DFT results

vacancy-ordered double perovskite Cs2SnBr6 (space group Fm-3m), ion: Cs, by: vacancy
functional: the learned potential PET-MAD (on structures that it relaxed and DFT didn't)
Cs vacancy migration barrier from a machine-learned potential: 1.47 eV
MLIP migration energy for three-dimensional vacancy-mediated Cs diffusion: 1.47 eV